DFT results

We ran harmonic transition-state theory on r²SCAN+rVV10//rev-vdW-DF2 on the reaction MoOCl* → MoCl* + O* on Si-terminated hexagonal MoSi2(10-11) (remark: the same calculation in rev-vdW-DF2 missed its lab check on barriers) and found that its log10 k$_{f}$(200 °C) in s⁻¹ is 10.6, its log10 k$_{f}$(300 °C) in s⁻¹ is 11.0, its log10 k$_{f}$(400 °C) in s⁻¹ is 11.4 and its log10 of the reverse rate coefficient in s⁻¹ per surface site at 300 °C, for unit coverages of the reacting species is 8.5.
We ran harmonic transition-state theory on rev-vdW-DF2 on CCCCO* dissociation into CCC* and CO* on Mo(110) (remark: this method missed its lab check on barriers) and found that its log10 k$_{f}$(200 °C) in s⁻¹ is 7.0, its log10 k$_{f}$(300 °C) in s⁻¹ is 8.1, its log10 k$_{f}$(400 °C) in s⁻¹ is 8.9 and its log10 of the reverse rate coefficient in s⁻¹ per surface site at 300 °C, for unit coverages of the reacting species is 3.6.